Simulation summary

| crystal | symmetry | functional | remark | magnetic moment per atom [μ_B/atom] |
|---|---|---|---|---|
| CaNi4Mn3O12 | Im-3 | r²SCAN | - | 0.75 |
| TlOCl | P4/nmm | r²SCAN | - | 0.00 |
| TaCo2Os | P4/mmm | r²SCAN | - | 0.00 |
| Tl5Te2I | I4/mcm | r2SCAN+rVV10 | - | 0.00 |
| LiBeOF | P-3m1 | r²SCAN | - | 0.00 |
| V2CoB6 | R-3m | GGA-PBE | - | 0.00 |
| Tl2HgCd2Te4 | C2/c | r2SCAN+rVV10 | - | 0.00 |
| Ti2MoSi6 | C222 | r²SCAN | - | 0.00 |
| LuAgF4 | P4/nbm | r²SCAN | - | 0.00 |
| Fe5Co4Ga | P63/mmc | r²SCAN | - | 0.00 |
| NH4FeS2 | C2/c | r2SCAN+rVV10 | - | 0.00 |
| Ba2SrBr6 | P-3 | r2SCAN+rVV10 | - | 0.00 |
| ZnNi3O6 | R3 | r2SCAN+U | - | 0.20 |
| Zn2SiS4 | Pmc2_1 | r²SCAN | - | 0.00 |
| antimony(III) oxide fluoride | Ibam | GGA-PBE | - | 0.00 |
| MnP-type cobalt monophosphide | - | r²SCAN | - | 0.14 |
| MnUN2 | Pmmn | r²SCAN | - | 0.00 |
| chromium oxide bromide | Pmmn | r2SCAN+U | the magnetic order is undecided | 1.00 |
| BaSrMn3As4 | Amm2 | r²SCAN | - | 0.00 |
| NdMg2Cd | Fm-3m | r²SCAN | 4f moments left out | 0.00 |
| NbPSe3 | R-3 | r2SCAN+rVV10 | - | 0.00 |
| Co6H | C2/m | r²SCAN | - | 1.55 |
| La2NiAlO6 | P2_1/c | r2SCAN+U | the magnetic order is undecided | 0.10 |
| KMnI3 | Pnma | GGA-PBE | - | 0.00 |
| Rb2Sn2O3 | R-3m | r²SCAN | - | 0.00 |
| Na4LiSbO5 | C2/m | r²SCAN | - | 0.00 |
| KRh2AsTe | P4/nmm | r²SCAN | - | 0.00 |
| potassium hexafluoroniobate(V) | P4_2/mcm | GGA-PBE | - | 0.00 |
| MoO3 | Pm-3m | r²SCAN | - | 0.00 |
| La2NiAu | P2_1/m | r²SCAN | - | 0.00 |
| Ba2La3Cu4O10 | I4mm | r²SCAN | - | 0.00 |
| Ac6CoInGe | Immm | r²SCAN | - | 0.00 |